With GGA-PBEsol, we obtain for Cd8S3Se4Te in P4/mmm an E$_{form}$ of -0.44 eV atom⁻¹. With MACE-MPA-0 (machine-learned potential), we obtain for orthorhombic As1 Ba2 Bi1 Cu1 in Cmc2$_{1}$, no. 36 an E$_{form}$ of -0.75 eV atom⁻¹. With RPA@r2SCAN, we obtain for tetragonal C5 Ta4 in I4/m, no. 87 an E$_{form}$ of -0.21 eV atom⁻¹. Calculations on tetragonal Ag1 Ba2 O4 Y1 in P4/mmm, no. 123 with HSE yield an E$_{form}$ of -2.51 eV atom⁻¹. Calculations on alpha-HgS with vdW-DF3-opt1 yield an E$_{form}$ of -0.24 eV atom⁻¹. Experiment gives it a formation enthalpy of -58.16 kJ/mol (298 K, red form). With r2SCAN-L, we obtain for tetragonal Cs1 O4 Rb2 Tc1 in I$\bar{4}$, no. 82 an E$_{form}$ of -1.69 eV atom⁻¹. Calculations on tetragonal Al2 Ba1 In2 Sr1 Te8 in P422, no. 89 with GGA-PBEsol yield an E$_{form}$ of -0.78 eV atom⁻¹. With HSE, we obtain for orthorhombic Co1 Cr1 Sb1 in Pnma, no. 62 (remark: doubtful: it relaxed to a cell whose proportions differ from the given one's by over 8%) an E$_{form}$ of -0.05 eV atom⁻¹.